| compound | space group | case | theory | remark | result |
|---|---|---|---|---|---|
| InAl2NP2 | I-4m2 | neutral Al-on-P antisite, 30-atom cell, from the pure elements | MACE-MPA-0 (machine-learned potential) | - | defect formation energy 2.57 eV |
| Ti$_{3}$Mo$_{2}$Si$_{3}$C$_{8}$ | P3m1, #156 | Al-on-Si substitution (AlSi) (site 1 of 3), 16.7% Al | mBEEF | - | density of states within about 0.4 eV of the Fermi level 0.324 states/eV per atom |
| Co$_{2}$Al$_{3}$Si | Fd-3m, #227 | - | HSE12s | - | density of states within about 0.4 eV of the Fermi level 0.261 states/eV per atom |
| Hf$_{2}$TiSnS$_{4}$Se$_{4}$ | C2/m, #12 | - | r2SCAN+D3(BJ) | - | density 5.721 g/cm³; mean distance to the nearest neighbour 2.537 Å; lattice constant a 12.10 Å; lattice constant b 7.314 Å; lattice constant c 8.630 Å; β of the conventional cell 132.6 ° |
| InMnBr$_{3}$ | Pnma, #62 | - | PBEsol+DMFT | - | largest lasting moment of a d shell in the paramagnet 4.871 μB; largest instantaneous moment of a d shell 4.884 μB |
| Mn2CoGe | P4/mmm | neutral N interstitial, 32-atom cell, from the pure elements | r2SCAN | doubtful: it includes the strain energy of another functional's geometry | defect formation energy 0.55 eV |
| Ti$_{2}$RuNi$_{2}$Al$_{5}$ | P4/mmm, #123 | (101) slab, 5.7 Å film | PBEsol | - | surface energy 2.41 J/m² |
| Y$_{2}$ScRh$_{3}$ | Cmmm, #65 | (100) slab, 9.4 Å film | HSE06 | - | theoretical band gap 0.00 eV |
| HfNbSn$_{2}$S$_{8}$ | - | free-standing 2D crystal | r2SCAN+D3(BJ)-ATM | - | density of states within about 0.4 eV of the Fermi level 0.264 states/eV per atom |
| U2PN2 | P-3m1 | (10-11) surface, 11.6 Å film | LDA | doubtful: the average over energy may be far from the value at the Fermi level itself, and can even change the other way | density of states within about 0.2 eV of the Fermi level 1.855 states/eV per atom |
| SrW$_{4}$O$_{12}$ | Im-3m, #229 | neutral interstitial W ($\mathrm{W_{i}}$), 34-atom cell | r2SCAN | doubtful: the cell's symmetry or starting geometry may have kept it from a lower structure | largest shift of a host atom 0.431 Å |
| HfTaSi | P4/mbm, #127 | - | BEEF-vdW | - | density of states within about 0.4 eV of the Fermi level 0.515 states/eV per atom |